Simulation summary

According to vdW-DF2, hcp Y (space group P63/mmc) has an elastic constant C66 of 24.3 GPa. In the lab, it shows a C66 of 24.7 GPa (hexagonal, single crystal, 298 K).